formula	symmetry	functional	result	experiment
Zr3IrGa5	P-62m, #189	r²SCAN	Drude plasma energy ħΩ_p 3.22 eV; RMS Fermi velocity 4.61 ×10⁵ m/s; resistivity–mean free path product (ρλ) 23.1 ×10⁻¹⁶ Ω m²; lowest Drude plasma frequency 2.94 eV; maximum Drude plasma frequency 3.71 eV; ρλ product along the best axis 14.4 ×10⁻¹⁶ Ω m²	-
K3USi2O8	P-3m1, #164	r2SCAN+U	effective mass of electrons in the (001) plane 3.4 m₀	-
WMo2S6	P-6m2, #187	HSE06	calculated minimum vertical gap between the valence and conduction bands 1.92 eV; calculated band gap with SOC 1.40 eV; calculated E_g^dir (with SOC) 1.66 eV	-
TiV2Cr2	Cmcm	r²SCAN	D(E_F) 0.99 per eV per atom	-
ordered Rb0.5K0.5NpCl4	P-1, #2	r2SCAN+rVV10 shifted to the HSE06 gap	long-wavelength limit of the optical refractive index n_∞ 1.73; ε_∞ 2.99; refractive index at 589 nm 1.75; long-wavelength birefringence 0.037; birefringence at a wavelength of 589 nm 0.042; Abbe coefficient 38	-
ZnNiGe2O6	P2_1/c, #14	r2SCAN+U	V/N 11.3 A^3/atom	-
SrHfO3	R-3, #148	r2SCAN+SOC	spin-splitting energy ΔE (VB) 0.00 meV; valence-band spin-splitting strength α_v 0.00 eV Å; magnitude of the conduction-band spin splitting 0.00 meV; linear spin-splitting coefficient of the conduction band 0.00 eV Å	-
GaNb3O9	Pmc21	r²SCAN	energy separation ΔE to the next valence band 0.00 eV	-
Sr2Mn2Si2C	C2/m	HSE06	calculated band-gap energy 0.00 eV	-
SrCu5Ga7	Imm2	r²SCAN	D(E_F) 0.27 per eV per atom	-
SrMn2C2	I4/mmm, #139	r²SCAN	V/N 13.4 A^3/atom	-
PbSe2O5	P21/c	r2SCAN shifted to the HSE06 gap	index of refraction at 18° to the a-axis for a wavelength of 589 nm 2.04; refractive index n for 589 nm light polarised at 39° to the c axis 2.06; refractive index n_b at 589 nm 2.09	-
KTi2SbO6	C2/c, #15	r²SCAN	calculated band-gap energy 3.38 eV	-
KNpH2Br8	P-1, #2	r2SCAN+rVV10	m*_DOS (electrons) 4.5 m₀; conduction-band effective DOS at 300 K 2.4e+20 cm^-3; energy difference from the first conduction band to the next with the same spin 0.01 eV; separation between the spin-up and spin-down conduction band minima 0.01 eV; effective mass (holes) 46 m₀; density-of-states mass m_d* for holes 10 m₀	-
TlTaS3	Pnma	r²SCAN	enthalpy of formation -0.96 eV atom⁻¹	-
LaZnSn	P-6m2, #187	r²SCAN	principal component of the electric field gradient at the lanthanum site 2.89 ×10²¹ V/m²; asymmetry parameter η of the La EFG tensor 0.00; La NQCC (absolute value) 14.4 MHz; La NQR frequency ν_NQR (highest line) 3.08 MHz; principal component of the electric field gradient at the zinc site 1.46 ×10²¹ V/m²; asymmetry parameter η of the Zn EFG tensor 0.00	-
Zr2TiS6	C2/m, #12	r2SCAN+rVV10	electron effective mass m_e* along the b direction 0.44 m₀; [101]-direction electron mass 1.7 m₀; electron mass 21° off the c-axis 2.9 m₀	-
rhombohedral KIO3	-	r²SCAN	energy above hull (E_hull) 8 meV atom⁻¹; cohesive energy (E_coh) 3.11 eV atom⁻¹; mass per unit volume 3.98 g/cm³; formation energy with SOC -0.974 eV atom⁻¹	KIO3 (P1): density 3.89 g/cm³ (298 K), formation enthalpy -508 kJ/mol (298 K)
PbCrO(BO3)	Pnma	r2SCAN+U	unsigned on-site spin magnetic moment (Cr, w/ SOC) 2.40 μ_B	-
BaCu4SbP2	P4/mmm, #123	r²SCAN	width of the hyperbolic frequency range 0.00 eV; mean ε2 over 800–2500 nm (interband only, no Drude term) 21	-
C8H10BrN3O2	Cc	r2SCAN+rVV10	average C Bader charge 0.56 e; average H Bader charge 0.28 e; average O Bader charge -1.25 e; average N Bader charge -1.34 e; average Br Bader charge -0.74 e	-
C28H28CuN14	P-1, #2	r2SCAN+rVV10	enthalpy of formation 0.04 eV atom⁻¹	-
C16H22Ce2O14P4	P-1, #2	r2SCAN+rVV10	bulk elastic modulus 32 GPa	-
CaLaPt2Zn2	P-3m1, #164	r²SCAN	mean Ca Bader volume 13.5 Å3; mean La Bader volume 21.4 Å3; mean Pt Bader volume 29.7 Å3; mean Zn Bader volume 17.3 Å3	-
K3LiPb3O8	R-3m, #166	r²SCAN	V/N 15.7 A^3/atom	-
AgAuTe	C2/m, #12	r2SCAN+rVV10	ρλ product along the least favorable axis 88.0 ×10⁻¹⁶ Ω m²	-
Pd3PtCu2	Cmmm, #65	r²SCAN	Pd 4d PDOS at E_F (states/eV/Pd atom) 1.13; Pt 5d PDOS at E_F (states/eV/Pt atom) 1.42; Cu 3d PDOS at E_F (states/eV/Cu atom) 0.34	-
SC16 GaAs	-	HSE06	calculated band-gap energy 0.00 eV	GaAs (zincblende, F-43m): band gap 1.42 eV (298 K)
Ni4FeS4	I-42m, #121	r²SCAN	log-log slope of magnetic moment versus volume 2.62; modulus of hydrostatic compression 95.8 GPa	-
InGaTe3	P2_1/c, #14	r2SCAN+rVV10	average In Bader charge 0.87 e; average Ga Bader charge 0.68 e; average Te Bader charge -0.52 e	-
C3H10Mn2N2Se2	Cmc2_1, #36	r2SCAN+rVV10	bulk elastic modulus 26 GPa	-
Sr2Co2O5	Pm	r2SCAN+U	3d orbital population per Co atom (occupied states) 7.0; centre of gravity of the occupied Co 3d states with respect to the Fermi energy -4.10 eV; 2p orbital population per O atom (occupied states) 5.2; centre of gravity of the occupied O 2p states with respect to the Fermi energy -2.72 eV	-